isolated neutral Ti–Hf atom pair, lowest state found, E(AB) − E(A) − E(B); scalar-relativistic CCSD(T) (remark: not checked against measurements; lacks spin-orbit coupling, which matters here); interaction energy (1.1 Å apart) 80.85 eV; interaction energy (1.2 Å apart) 50.60 eV; interaction energy (1.3 Å apart) 30.85 eV; interaction energy (1.4 Å apart) 18.25 eV; interaction energy (1.5 Å apart) 10.33 eV; interaction energy (1.6 Å apart) 5.537 eV
isolated neutral Li–Cs atom pair, lowest state found, E(AB) − E(A) − E(B); scalar-relativistic ωB97M-V (remark: not checked against measurements); interaction energy (0.8 Å apart) 100.7 eV; interaction energy (0.9 Å apart) 68.82 eV; interaction energy (1 Å apart) 48.60 eV; interaction energy (1.1 Å apart) 34.95 eV; interaction energy (1.2 Å apart) 25.28 eV; interaction energy (1.3 Å apart) 18.28 eV
isolated neutral Ar–Sb atom pair, lowest state found, E(AB) − E(A) − E(B); scalar-relativistic r2SCAN (remark: not checked against measurements); interaction energy (2 Å apart) 4.621 eV; interaction energy (2.2 Å apart) 2.792 eV; interaction energy (2.4 Å apart) 1.994 eV; interaction energy (2.6 Å apart) 1.139 eV; interaction energy (2.8 Å apart) 0.632 eV; interaction energy (3 Å apart) 0.343 eV
isolated neutral Cl–Co atom pair, lowest state found, E(AB) − E(A) − E(B); scalar-relativistic MP2 (remark: not checked against measurements); interaction energy (0.5 Å apart) 880.5 eV; interaction energy (0.6 Å apart) 503.5 eV; interaction energy (0.7 Å apart) 276.0 eV; interaction energy (0.8 Å apart) 153.8 eV; interaction energy (0.9 Å apart) 90.09 eV; interaction energy (1 Å apart) 55.42 eV
isolated neutral C–Hf atom pair, lowest state found, E(AB) − E(A) − E(B); scalar-relativistic MP2 (remark: not checked against measurements; lacks spin-orbit coupling, which matters here); interaction energy (0.8 Å apart) 118.9 eV; interaction energy (0.9 Å apart) 68.12 eV; interaction energy (1 Å apart) 38.36 eV; interaction energy (1.2 Å apart) 10.34 eV; interaction energy (1.3 Å apart) 3.899 eV; interaction energy (1.4 Å apart) -0.162 eV
isolated neutral B–P atom pair, lowest state found, E(AB) − E(A) − E(B); scalar-relativistic LDA (remark: not checked against measurements); interaction energy (0.07 Å apart) 9747.4 eV; interaction energy (0.1 Å apart) 5792.5 eV; interaction energy (0.125 Å apart) 4073.0 eV; interaction energy (0.15 Å apart) 3012.5 eV; interaction energy (0.2 Å apart) 1832.2 eV; interaction energy (0.25 Å apart) 1212.2 eV
an isolated pair of neutral Sr and Y atoms, lowest electronic state found, relative to the separate atoms; scalar-relativistic PBE0 (remark: not checked against measurements); interaction energy (0.7 Å apart) 738.8 eV; interaction energy (0.8 Å apart) 469.8 eV; interaction energy (0.9 Å apart) 308.8 eV; interaction energy (1 Å apart) 206.4 eV; interaction energy (1.1 Å apart) 140.1 eV; interaction energy (1.2 Å apart) 95.66 eV
an isolated pair of neutral C and W atoms, lowest electronic state found, relative to the separate atoms; scalar-relativistic Hartree-Fock (remark: not checked against measurements; lacks spin-orbit coupling, which matters here); interaction energy (0.8 Å apart) 126.4 eV; interaction energy (0.9 Å apart) 73.07 eV; interaction energy (1 Å apart) 42.58 eV; interaction energy (1.1 Å apart) 24.47 eV; interaction energy (1.2 Å apart) 13.22 eV; interaction energy (1.3 Å apart) 6.563 eV
isolated neutral Ga–Ir atom pair, lowest state found, E(AB) − E(A) − E(B); scalar-relativistic CCSD(T) (remark: not checked against measurements; lacks spin-orbit coupling, which matters here); interaction energy (1.6 Å apart) 8.274 eV; interaction energy (1.8 Å apart) 0.760 eV; interaction energy (2 Å apart) -2.107 eV
isolated neutral S–Hg atom pair, lowest state found, E(AB) − E(A) − E(B); scalar-relativistic MP2 (remark: not checked against measurements); interaction energy (1.8 Å apart) 2.305 eV; interaction energy (2 Å apart) 0.092 eV; interaction energy (2.2 Å apart) -0.428 eV; interaction energy (2.4 Å apart) -0.251 eV
an isolated pair of neutral P and Pd atoms, lowest electronic state found, relative to the separate atoms; scalar-relativistic PBE0 (remark: not checked against measurements); interaction energy (2 Å apart) -2.060 eV
isolated neutral Nb–Ta atom pair, lowest state found, E(AB) − E(A) − E(B); scalar-relativistic PBE0 (remark: not checked against measurements); interaction energy (0.35 Å apart) 10039.6 eV; interaction energy (0.4 Å apart) 6882.6 eV; interaction energy (0.45 Å apart) 4826.6 eV; interaction energy (0.5 Å apart) 3399.8 eV; interaction energy (0.6 Å apart) 1781.0 eV; interaction energy (0.7 Å apart) 1009.7 eV
isolated neutral Sb–Re atom pair, lowest state found, E(AB) − E(A) − E(B); scalar-relativistic LDA (remark: not checked against measurements; lacks spin-orbit coupling, which matters here); interaction energy (1.8 Å apart) 5.133 eV; interaction energy (2 Å apart) -1.163 eV; interaction energy (2.2 Å apart) -3.332 eV; interaction energy (2.4 Å apart) -3.618 eV
isolated neutral O–As atom pair, lowest state found, E(AB) − E(A) − E(B); scalar-relativistic Hartree-Fock (remark: not checked against measurements); interaction energy (0.45 Å apart) 736.4 eV; interaction energy (0.5 Å apart) 538.7 eV; interaction energy (0.6 Å apart) 307.3 eV; interaction energy (0.7 Å apart) 186.4 eV; interaction energy (0.8 Å apart) 114.2 eV; interaction energy (0.9 Å apart) 66.44 eV
isolated neutral Cr–Ir atom pair, lowest state found, E(AB) − E(A) − E(B); scalar-relativistic ωB97M-V (remark: not checked against measurements; lacks spin-orbit coupling, which matters here); interaction energy (1.6 Å apart) 3.194 eV; interaction energy (1.8 Å apart) -0.213 eV; interaction energy (2 Å apart) -1.276 eV
isolated neutral Cl–Hg atom pair, lowest state found, E(AB) − E(A) − E(B); scalar-relativistic LDA (remark: not checked against measurements); interaction energy (1.3 Å apart) 39.20 eV; interaction energy (1.4 Å apart) 24.93 eV; interaction energy (1.5 Å apart) 15.41 eV; interaction energy (1.6 Å apart) 9.080 eV; interaction energy (1.8 Å apart) 2.197 eV; interaction energy (2 Å apart) -0.576 eV
an isolated pair of neutral Co and Y atoms, lowest electronic state found, relative to the separate atoms; scalar-relativistic CCSD(T) (remark: not checked against measurements; less sure, as one determinant describes the pair poorly); interaction energy (1.3 Å apart) 18.54 eV; interaction energy (1.4 Å apart) 9.455 eV; interaction energy (1.5 Å apart) 4.101 eV; interaction energy (1.6 Å apart) 0.916 eV
an isolated pair of neutral F and La atoms, lowest electronic state found, relative to the separate atoms; scalar-relativistic Hartree-Fock (remark: not checked against measurements); interaction energy (1.2 Å apart) 23.78 eV; interaction energy (1.3 Å apart) 13.10 eV; interaction energy (1.4 Å apart) 6.367 eV; interaction energy (1.5 Å apart) 2.007 eV; interaction energy (1.6 Å apart) -0.849 eV
pair of neutral Ag atoms in vacuum, lowest state found, E(AB) − E(A) − E(B); scalar-relativistic r2SCAN (remark: not checked against measurements); interaction energy (0.35 Å apart) 8611.0 eV; interaction energy (0.4 Å apart) 5916.5 eV; interaction energy (0.45 Å apart) 4253.4 eV; interaction energy (0.5 Å apart) 3155.2 eV; interaction energy (0.6 Å apart) 1800.9 eV; interaction energy (0.7 Å apart) 1026.3 eV
an isolated pair of neutral Y and Tl atoms, lowest electronic state found, relative to the separate atoms; scalar-relativistic Hartree-Fock (remark: not checked against measurements; lacks spin-orbit coupling, which matters here); interaction energy (1.1 Å apart) 183.7 eV; interaction energy (1.2 Å apart) 123.0 eV; interaction energy (1.3 Å apart) 83.96 eV; interaction energy (1.4 Å apart) 58.21 eV; interaction energy (1.5 Å apart) 40.85 eV; interaction energy (1.6 Å apart) 28.94 eV
isolated neutral Ar–Ag atom pair, lowest state found, E(AB) − E(A) − E(B); scalar-relativistic MP2 (remark: not checked against measurements); interaction energy (2.2 Å apart) 1.056 eV; interaction energy (2.4 Å apart) 0.537 eV; interaction energy (2.6 Å apart) 0.277 eV; interaction energy (2.8 Å apart) 0.139 eV; interaction energy (3 Å apart) 0.062 eV
isolated neutral He–Si atom pair, lowest state found, E(AB) − E(A) − E(B); scalar-relativistic ωB97M-V (remark: not checked against measurements); interaction energy (0.05 Å apart) 5836.2 eV; interaction energy (0.07 Å apart) 3752.5 eV; interaction energy (0.1 Å apart) 2258.5 eV; interaction energy (0.125 Å apart) 1596.0 eV; interaction energy (0.15 Å apart) 1178.3 eV; interaction energy (0.2 Å apart) 705.9 eV
an isolated pair of neutral Ge and Sn atoms, lowest electronic state found, relative to the separate atoms; scalar-relativistic Hartree-Fock (remark: not checked against measurements); interaction energy (0.3 Å apart) 9726.0 eV; interaction energy (0.35 Å apart) 6546.5 eV; interaction energy (0.4 Å apart) 4625.4 eV; interaction energy (0.45 Å apart) 3277.2 eV; interaction energy (0.5 Å apart) 2336.8 eV; interaction energy (0.6 Å apart) 1287.8 eV
an isolated pair of neutral Ne and Pd atoms, lowest electronic state found, relative to the separate atoms; scalar-relativistic ωB97M-V (remark: not checked against measurements); interaction energy (0.2 Å apart) 8580.3 eV; interaction energy (0.25 Å apart) 5283.0 eV; interaction energy (0.3 Å apart) 3445.4 eV; interaction energy (0.35 Å apart) 2371.4 eV; interaction energy (0.4 Å apart) 1702.7 eV; interaction energy (0.45 Å apart) 1243.8 eV
isolated neutral Na–Cl atom pair, lowest state found, E(AB) − E(A) − E(B); scalar-relativistic r2SCAN (remark: not checked against measurements); interaction energy (0.125 Å apart) 9576.7 eV; interaction energy (0.15 Å apart) 7047.5 eV; interaction energy (0.2 Å apart) 4130.7 eV; interaction energy (0.25 Å apart) 2595.6 eV; interaction energy (0.3 Å apart) 1733.1 eV; interaction energy (0.35 Å apart) 1222.2 eV
an isolated pair of neutral Al and Si atoms, lowest electronic state found, relative to the separate atoms; scalar-relativistic Hartree-Fock (remark: not checked against measurements); interaction energy (0.125 Å apart) 9392.1 eV; interaction energy (0.15 Å apart) 6924.9 eV; interaction energy (0.2 Å apart) 4077.6 eV; interaction energy (0.25 Å apart) 2566.2 eV; interaction energy (0.3 Å apart) 1709.8 eV; interaction energy (0.35 Å apart) 1201.1 eV
isolated neutral Cl–Sc atom pair, lowest state found, E(AB) − E(A) − E(B); scalar-relativistic r2SCAN (remark: not checked against measurements); interaction energy (0.15 Å apart) 12212.0 eV; interaction energy (0.2 Å apart) 7015.5 eV; interaction energy (0.25 Å apart) 4502.1 eV; interaction energy (0.3 Å apart) 3026.0 eV; interaction energy (0.35 Å apart) 2069.9 eV; interaction energy (0.4 Å apart) 1465.9 eV
isolated neutral P–Sn atom pair, lowest state found, E(AB) − E(A) − E(B); scalar-relativistic MP2 (remark: not checked against measurements); interaction energy (2 Å apart) -1.784 eV; interaction energy (2.2 Å apart) -2.521 eV
isolated neutral C–Ag atom pair, lowest state found, E(AB) − E(A) − E(B); scalar-relativistic r2SCAN (remark: not checked against measurements); interaction energy (0.45 Å apart) 795.1 eV; interaction energy (0.5 Å apart) 595.2 eV; interaction energy (0.6 Å apart) 335.8 eV; interaction energy (0.7 Å apart) 187.8 eV; interaction energy (0.8 Å apart) 107.0 eV; interaction energy (0.9 Å apart) 62.63 eV
isolated neutral Co–Mo atom pair, lowest state found, E(AB) − E(A) − E(B); scalar-relativistic r2SCAN (remark: not checked against measurements; r2SCAN's free Co atom has a configuration that isn't the lowest in CCSD(T)); interaction energy (1.5 Å apart) 5.198 eV; interaction energy (1.6 Å apart) 2.293 eV; interaction energy (1.8 Å apart) -0.096 eV; interaction energy (2 Å apart) -0.928 eV
an isolated pair of neutral Si and Au atoms, lowest electronic state found, relative to the separate atoms; scalar-relativistic CCSD(T) (remark: not checked against measurements); interaction energy (1.8 Å apart) -0.364 eV; interaction energy (2 Å apart) -2.429 eV
isolated neutral Hf–Re atom pair, lowest state found, E(AB) − E(A) − E(B); scalar-relativistic LDA (remark: not checked against measurements); interaction energy (1 Å apart) 254.8 eV